Computed values

Task: estimate the vdW-DF3-opt2 result for SnGe3Te4 (No. 156).
Answer: density of states within about 0.4 eV of the Fermi level 0.146 states/eV per atom and energy of mixing from GeTe and SnTe in the P3m1 structure 6.337 meV/atom

Task: estimate the DFT-HSE06 result for TaPd2 (No. 63) (remark: doubtful).
Answer: density of states within about 0.4 eV of the Fermi level 0.331 states/eV per atom